Within DFT-HSE06, Cs4PoO5 [#79] is found to have a theoretical least direct gap of 2.74 eV, a theoretical band gap with spin-orbit coupling of 2.77 eV and a theoretical least direct gap with spin-orbit coupling of 2.77 eV.